DFT results

r²SCAN gives Sr3Ni4Ge4 in I-43m a states at the Fermi level of 0.39 per eV per atom. r²SCAN predicts that Y4HfZn5 in P4/mmm, tetragonal has a states at the Fermi level of 0.83 per eV per atom. r²SCAN gives Sr2RhIr3Ga4 in P-4m2, tetragonal a states at the Fermi level of 0.35 per eV per atom. r²SCAN predicts that CaYbZn4 in Imm2, orthorhombic has a states at the Fermi level of 0.63 per eV per atom. r²SCAN predicts that ScZrAg in C2/m, monoclinic has a states at the Fermi level of 0.62 per eV per atom. r²SCAN predicts that NbCoRh2 in P4/mmm has a states at the Fermi level of 0.39 per eV per atom. r²SCAN gives Fe4Ir2InSi in P-4m2, tetragonal a states at the Fermi level of 0.54 per eV per atom. r²SCAN gives CaAu2Ga in Pnma, orthorhombic a states at the Fermi level of 0.27 per eV per atom. r²SCAN gives Ca2Ir2ZnIn3 in Cm, monoclinic a states at the Fermi level of 0.46 per eV per atom. r²SCAN gives Ni6AlAs in P4/mmm, tetragonal a states at the Fermi level of 0.56 per eV per atom. r2SCAN+rVV10 gives Ac3SiSe2 in Immm, orthorhombic a states at the Fermi level of 0.31 per eV per atom. r²SCAN gives La5Pt4AuAl15 in I4mm, tetragonal a states at the Fermi level of 0.44 per eV per atom. r²SCAN gives SrLa2Pd4As4 in Pmmm, orthorhombic a states at the Fermi level of 0.25 per eV per atom. r²SCAN predicts that Y6CoSe5 in C2/m, monoclinic has a states at the Fermi level of 0.38 per eV per atom. r²SCAN gives Mg3AgIn4 in C2/m, monoclinic a states at the Fermi level of 0.39 per eV per atom. r²SCAN gives CaIr6In6 in Immm, orthorhombic a states at the Fermi level of 0.73 per eV per atom. r²SCAN predicts that LaSc3Fe in Pm-3m, cubic has a states at the Fermi level of 0.97 per eV per atom. r²SCAN gives Ir3ZnAl2 in P4/mmm, tetragonal a states at the Fermi level of 0.16 per eV per atom. r²SCAN predicts that Hf6IrN in P-1 has a states at the Fermi level of 0.46 per eV per atom. r²SCAN predicts that CaRuBN in P4/nmm has a states at the Fermi level of 0.40 per eV per atom. r²SCAN predicts that Sc2Ni2Rh4B in I4/mmm, tetragonal has a states at the Fermi level of 0.43 per eV per atom. r²SCAN gives Ni5Pd2Pt2 in C2/m, monoclinic a states at the Fermi level of 1.09 per eV per atom. r²SCAN gives Mo3SnN in Pm-3m, cubic a states at the Fermi level of 0.53 per eV per atom. r²SCAN predicts that La2CoPt3As4 in P-4m2, tetragonal has a states at the Fermi level of 0.21 per eV per atom.